{"compound": "Cd₂HgS₂Te", "space_group": "Imm2, orthorhombic", "system": "ε_biax = -1.5% in the (010) plane", "method": "LDA", "atomic volume [Å³/atom]": 26.9}
{"compound": "CaAgGaSe₂S", "space_group": "P1, triclinic", "method": "r2SCAN", "ΔHf [eV/atom]": -1.10}